DFT results

According to DFT-PBEsol, In6Se7 (P21/m) (-2.25% biaxial strain in the (100) plane, other dimensions held) has an energy relative to the unstrained cell of 8.177 meV/atom and a mean in-plane stress, positive in tension of -2.396 GPa.